DFT results

At the MACE-MPA-0 (machine-learned potential) level, monoclinic PbHfGeSiO8 (P2) shows a ΔH_f of -2.2 eV per atom. At the DFT-PBEsol level, tetragonal Hf2SrBaO6 (P4/mmm) (-2% biaxial strain parallel to (100)) shows an average electron effective mass of 0.45 m0. According to DFT (LDA), hexagonal ScInO3 (P6_3/mmc) has an average electron effective mass of 0.30 m0. According to DFT (LDA), trigonal MnCo2Fe3 (P-3m1) (+2% biaxial strain parallel to (10-10)) has an electronic density of states near the Fermi level (within about 0.2 eV) of 1.099 states/eV per atom, a spin polarization P close to the Fermi level of 23.03 % and a highest spin magnetic moment among all atomic sites of 2.620 μ_B. At the B3LYP level, monoclinic GaInCu2O4 (P2/m) (uniaxial [100] strain of -3%) shows a theoretical direct gap E_g,dir of 2.628 eV. At the PW91 level, MnBO3 (R-3c) shows a net magnetization of 0.8 μ_B/atom. At the DFT-PBEsol level, trigonal SiGe (P3m1) shows a modulus of rigidity (Hill average) of 55.51 GPa, a Young's modulus E in the Hill approximation of 135.7 GPa, an elastic stiffness coefficient c11 of 163.4 GPa, an elastic stiffness coefficient c12 of 45.58 GPa and an elastic stiffness coefficient c13 of 36.17 GPa. According to PET-MAD-S 1.6 (machine-learned potential), Ti2CN (P4/mmm) (+0.8% uniaxial strain along [100]) (remark: without LO-TO splitting) has an ω_max(Γ) of 576 cm-1. According to PET-OMat-S+D3(BJ) (machine-learned potential), trigonal Bi3TeSe2 (P-3m1) (+3% biaxial strain parallel to (0001)) has an energy relative to the unstrained structure of 7.605 meV atom⁻¹ and a mean biaxial stress (tension positive) of 1.438 GPa. At the DFT-PBEsol level, L10 NiFe (P4/mmm) shows a bulk modulus B of 204 GPa. At the MACE-MPA-0 (machine-learned potential) level, orthorhombic Ga2In2SeTe3 (Pmm2) (pressure: 3 GPa) shows an average volume per atom of 26 A^3/atom. At the MACE-MPA-0 (machine-learned potential) level, trigonal Na2SO (P31m) (-1% biaxial strain parallel to (0001)) shows an energy relative to the unstrained structure of 0.803 meV atom⁻¹ and a mean biaxial stress (tension positive) of -0.730 GPa. At the rev-vdW-DF2 level, monoclinic MoPtSe4 (P2/m) shows an electronic density of states near the Fermi level (within about 0.2 eV) of 0.615 states/eV per atom. At the DFT-PBEsol level, tetragonal Al2Ni9Ge (P4/mmm) (+0.75% biaxial strain parallel to (100)) shows an average volume per atom of 11 A^3/atom. According to DFT-PBEsol, zinc-blende GeC has an average volume per atom of 12 A^3/atom. At the DFT-PBEsol level, monoclinic CaCdMg2S4 (Cm) shows a directionally averaged hole effective mass (harmonic mean) of 1.612 m0, a modulus of rigidity (Hill average) of 11.39 GPa, a Young's modulus E in the Hill approximation of 31.85 GPa, a Poisson's ratio (Voigt–Reuss–Hill average) of 0.399 and a polycrystalline longitudinal sound velocity of 4.960 km s⁻¹. At the DFT (r2SCAN) level, RuCoAl2 (Fm-3m) shows a mean Fermi velocity ⟨v_F⟩ of 6.270 10⁵ m/s. At the HSE06@PBE level, orthorhombic Nb2Cs2I3Br3 (Amm2) (-1% biaxial strain parallel to (001)) shows a theoretical band gap E_g of 1.4 eV. According to rev-vdW-DF2, monoclinic MoWSe4 (Pm) has an average volume per atom of 21 A^3/atom. According to hybrid DFT (HSE06), monoclinic Ge2Sc2S2Te3 (Cm) (pressure: 6 GPa) has a theoretical direct gap E_g,dir of 0.777 eV. At the revTPSS level, rhombohedral Zn5S4Se (R3m) (uniaxial [0001] strain of +2%) shows a theoretical direct gap E_g,dir of 1.676 eV. According to DFT (r2SCAN), orthorhombic Mg6SeTe5 (Cmmm) has a lowest ω_opt(Γ) (< 0 if imaginary) of -60.57 cm-1. According to PET-OMAD-S (machine-learned potential), CdHgSTe (R3m) (+1.5% biaxial strain in the (0001) plane) (remark: without LO-TO splitting) has an ω_max(Γ) of 253 cm-1. According to DFT-PBEsol, YNi3 (Pm-3m) has a lowest ω_opt(Γ) (< 0 if imaginary) of 113.0 cm-1.